compound & space group & case & functional & remark & result \\
\hline
AlS4TlZn & I-4 & - & HISS & - & calculated smallest direct gap 2.815 eV \\
AsCo2S2Sb & P21 & uniaxial strain ε = +2% along [001] & HSE06 hybrid DFT & - & longest distance from Sb to its first shell of neighbours 2.498 Å; mean transverse strain -0.220 % \\
HLuS & P63/mmc & - & HSE06 hybrid DFT & - & calculated band gap 2.8 eV \\
CsNaO4Os & I-4 & - & HISS+SOC & - & electron effective mass 4.80 m_e \\
Hg3Mg2Se3Te3Zn & Cm & - & PET-MAD-S 1.6 (machine-learned potential) & without LO-TO splitting & highest zone-center phonon 249 cm-1 \\
MnZn3Te4 & P-42m & - & HSE06 hybrid DFT & - & largest spin moment on one atom 4.603 μB \\
GeS4Se4Si3 & P1 & - & SCAN & - & calculated band gap 2.4 eV \\
Cu2GeHgS2Te2 & Fmm2 & lattice parameters set to Cu2HgSnS2Te2 values & r2SCAN meta-GGA & - & mean distance to the nearest neighbour 2.467 Å; mean distance from the Ge site to its 4 nearest neighbours 2.477 Å \\
AsBiPSbTi4 & P2/m & -1.5% equibiaxial strain in (001) & MACE-MPA-0 (machine-learned potential) & - & volume 19 Å³/atom \\
FeHf2Rh & P4/mmm & - & DFT (PBEsol) & - & density of states within about 0.2 eV of the Fermi level 0.631 states/eV per atom; mean Fermi velocity 4.368 10⁵ m/s; spin polarisation near the Fermi level 33.74 %; largest spin moment on one atom 0.919 μB \\
CHf2S & R-3m & - & r2SCAN+SOC & - & calculated band gap 0.0 eV \\
ZrAuGa & F-43m & - & r2SCAN-L & doubtful & hole mass (harmonic mean over directions) 0.589 m_e \\